Task: estimate the r2SCAN+rVV10 result for a surface Cu atom (bonded to 9 Cu, and to Cl and Mo of the adsorbate; 0.1 Å above the adsorbate-free surface's top heavy atom) beside the adsorbed product of the step MoOCl4 → MoOCl3* + Cl* on pristine Cu(111) (surface coverage 1.14 nm⁻²) (remark: may be in another magnetic state; the product may have lower forms).
Answer: lower end of the Cu–Cu bond-length range 2.50 Å, largest bond length d(Cu–Cu) 2.60 Å, r(Cu_surf–Cl_ads) 2.43 Å and r(Cu_surf–Mo_ads) 3.08 Å